Calculated properties

With r2SCAN meta-GGA, we obtain for Sc₄Co₃Al₁₆ (P4/mmm, #123) a density of 3.62 g/cm³, an energy above competing phases of 41 meV/atom, a cohesive energy of 4.28 eV/atom and a states at Fermi level of 0.31 per eV per atom.